First-principles data

r2SCAN+rVV10 run on Ge(111) with 1 ML on-top H (one per top Ge) and 2.4 O/nm² adsorbed, 1.25 nm² cell (remark: this method missed its lab check on level shifts) finished: shift of the vacuum level from the unmodified surface (against the potential deep in the slab) = 0.20 eV
r2SCAN+rVV10 run on initially bare InP(110), after adsorbing 4.1 Br per nm², 1.47 nm² cell (remark: a rebuilt layer, which a real surface needn't reach; this method missed its lab check on level shifts) finished: shift of the vacuum level from the unmodified surface (against the potential deep in the slab) = 1.02 eV